First-principles data

Q: What does r2SCAN give for Ca₂TaO₃ (space group Immm) (P = 12 GPa)?
A: The distance from Ca to its farthest first-shell neighbor is 2.312 angstrom and the volumetric change is -6.136 %.